Computed values

crystal & symmetry & system & method & remark & M$_{tot}$ per cell [Bohr magnetons] \\
\hline
Ti4MnIr & P4/mmm & Ag substituting for Ir, 1 in 4 & r²SCAN+rVV10 & doubtful & 4.413 \\